With DD-PBE0 + transition-state theory with r²SCAN prefactors, we obtain for O vacancy in amorphous In–Ga–Zn–O with a cation ratio In:Ga:Zn of 10:1:1 (177-atom sample no. 3) (remark: a learned potential made the glass; not checked against measurements; corrected for the glass's own relaxation) an activation energy of the defect's diffusivity (charge +2, 100 to 400 °C) of 1.42 eV and a log10 of the diffusivity's Arrhenius prefactor in cm²/s (charge +2, 100 to 400 °C) of -0.7.
With r²SCAN molecular dynamics, we obtain for one impact of a neutral 14 eV Ar atom on graphite(0001) (incident at 45° from the normal, on a line that passes 1.47 Å from C at the top and 0.92 Å from C at the top, slab at 0 K, depths below the host's highest atom, negative above it) (remark: one trajectory, not a mean) a gain in potential energy (at 58.3 fs) of 4.96 eV, a gain in potential energy (at 70.5 fs) of 4.25 eV, a gain in potential energy (at 82.5 fs) of 4.42 eV, a gain in potential energy (at 94.5 fs) of 3.84 eV, a gain in potential energy (at 106.4 fs) of 4.27 eV and a gain in potential energy (at 147.2 fs) of 3.59 eV.
With rev-vdW-DF2, we obtain for the band of the O-H stretch of OH bonded to Hf and Si (one mode per cell) at the reacting site before the step Hf-O-H* + SiCl4 → Hf-O-SiCl3* + HCl (earlier: HfCl4 binds at O-H and loses Cl as HCl, then H2O replaces the grafted group's Cl with OH, releasing HCl (three times)) on α-cristobalite SiO2(101) with 4.9 single silanols per nm² (1.6 nm² cell) a mean length of the stretching bonds of 0.979 Å.
With r2SCAN, we obtain for hcp Ru (101̄1)[12̄10] symmetric tilt grain boundary containing Ti (substituting on the most compressed Ru site, one solute atom per 0.66 nm²) (remark: this method missed its lab check) a segregation energy from a substitutional site in bulk Ru (negative if bound) of -0.04 eV.
With r²SCAN+rVV10, we obtain for perovskite CaTiO₃:Y,Al (4 Y_Ca + 4 Al_Ti per 8 f.u.) (one quasi-random cell, stress-free, space group P1, pseudocubic axes a ≤ b ≤ c) (remark: this method missed its lab check; the perovskite cell's tilts and polarity may come from its cation order; the cell is polar, so this may be a frozen ferroelectric's response) a soft-mode frequency along a of 199 cm-1, a soft-mode frequency along b of 181 cm-1, a soft-mode frequency along c of 190 cm-1, a soft-mode share of the ionic permittivity along a of 0.30, a soft-mode share of the ionic permittivity along b of 0.16 and a soft-mode share of the ionic permittivity along c of 0.12.
With DD-RSH-CAM, we obtain for N on O's site in wurtzite ZnO (P63mc) a distance from the N atom to its nearest neighbour, Zn (charge +1) of 2.01 Å, a displacement of the N atom from the lattice site (charge +1) of 0.13 Å, a distance from the N atom to its nearest neighbour, Zn (charge 0) of 1.99 Å, a displacement of the N atom from the lattice site (charge 0) of 0.06 Å, a distance from the N atom to its nearest neighbour, Zn (charge -1) of 1.92 Å and a displacement of the N atom from the lattice site (charge -1) of 0.00 Å.
Calculations on the etch step (*Si)(*SiH)2SiH + HF(g) + H2O(g) → (*SiH)2SiHF + *SiH + H2O(g) (HF breaking the Si-Si back bond, with H2O as the proton's relay) on Si(110) with a monolayer of H (one on each outermost Si atom) (1.25 nm² cell) with rev-vdW-DF2//r²SCAN+rVV10 (remark: r2SCAN+rVV10 missed its lab check on barriers; a higher saddle may lie on the way; the saddle covers only part of the step) yield an activation barrier (from the adsorbed state) of 1.71 eV, a transition-state energy (relative to the separated reactants) of 1.05 eV and a reverse barrier (from the adsorbed products) of 1.84 eV.
Calculations on the gas-phase dissociative electron attachment e⁻ + Ru(EtCp) → Ru + EtCp⁻ with B2GP-PLYP-D3(BJ)//ωB97X-D3(BJ) (remark: not checked against measurements; an atom's spin-orbit lowering may be too small) yield a thermochemical threshold energy at 0 K of 1.71 eV.
With r²SCAN+rVV10, we obtain for α-PbO2-type TiO2 with 1 Zn for Ti and 2 F for O in 8 formula units (lowest arrangement found, stress-free, space group P1) (remark: not checked against measurements; the α-PbO2-type cell's phonons weren't tested) a mean bond length of Ti of 1.933 Å, an effective coordination number of Ti of 5.5, a mean bond length of Zn of 2.040 Å and an effective coordination number of Zn of 5.4.
With rev-vdW-DF2, we obtain for the reaction Mo((CH3)3CNH)(NH3)* → Mo((CH3)3CNH2)(NH2)* on Mo/N-terminated β-Mo2N(001) (remark: this method missed its lab check; the program warned about an electronic state; further bonds break past the saddle) an activation barrier from the adsorbed reactant of 1.11 eV.
With r²SCAN ΔSCF on r²SCAN+rVV10 geometries, we obtain for an O atom (bonded to 3 Mo of the surface) of the adsorbed product of the step OMe* → O* + CH3* (earlier: OMe is adsorbed alone) on clean Mo(110) surface (coverage 0.89 per nm²) (remark: the product may have lower forms) a core-level O 1s binding energy (from the Fermi level, calibrated to one measured line) of 530.27 eV.
Calculations on the band of the symmetric Mo-O stretch of O bonded to Hf and Mo (mixed with the skeletal bend at Hf bonded to seven O; one mode per cell) at the reacting site after the step O-H* + MoO2Cl2 → O-MoO2Cl* + HCl on hydroxylated monoclinic HfO2(-111), with 2.3 terminal OH and 2.3 bridging OH per nm² (1.3 nm² cell) with r²SCAN+rVV10 (remark: such values missed their lab check in r2SCAN+rVV10; the product may have lower forms) yield a harmonic wavenumber of 877 cm-1 and a harmonic wavenumber with D in place of H of 877 cm-1.
With rev-vdW-DF2, we obtain for a single antimony atom substituted into the copper lattice 4.1 Å beneath the (111) face a height of Sb above the clean surface's top atoms of -4.09 Å, a displacement of Sb from the lattice site of 0.06 Å, a distance from Sb to the nearest Cu of 2.62 Å, a Bader charge of Sb of 0.17 e and a largest displacement of a host atom of 0.16 Å.
With transition-state theory on r²SCAN+rVV10, we obtain for the reaction [C7H5O]* + Mo(CO)6 → [C7H5O]Mo(CO)5* + CO at a full inhibitor layer of benzaldehyde (bound by benzaldehyde → C7H5O* + ½ H2; 2.0 per nm²) on clean W(110) surface (1.48 nm² cell, gas at 10 Pa) (remark: not checked against measurements; with estimated vibrations) a log10 of the prefactor of the reaction from the adsorbed state in s⁻¹ (250 °C) of 13.1 and a log10 of the rate constant of the reaction from the adsorbed state in s⁻¹ (250 °C) of -1.3.
Calculations on a free-standing (110) film of 4 cation layers cut from tetragonal (P42/nmc) ZrO2 (indexed on a 3.6 × 3.6 × 5.2 Å cell, with 2 × (O replaced by 2 F) on each face per 26 Å² cell) with r²SCAN on r²SCAN+rVV10 geometries (remark: not checked against measurements; the film left that phase as it relaxed, and what it became depends on the search) yield an excess energy per surface area (mean of both faces, relative to the crystal and free HF and H2O at 0 K) of -1.618 J/m², an energy relative to the bulk monoclinic (P21/c) phase and free HF and H2O at 0 K of -588.2 meV per cation and a magnitude of the difference between its faces' vacuum levels of 0.00 eV.
Calculations on the Cl_O defect in cubic scandium(III) oxide with r²SCAN with HSE06 band edges (remark: such peaks were too low in GaN; this method missed its lab check on levels) yield an emission peak if radiative (hole capture at charge 0) of 3.78 eV.